DFT results

Within PET-OMat-S (machine-learned potential), half-Heusler TiNiGe [F-43m, cubic] is found to have a volume of 15.1 Å³/atom.
Within PBEsol, orthorhombic K2TlInO2Se2 [Pmm2, orthorhombic] ((2,2) superlattice) is found to have a volume of 26.2 Å³/atom.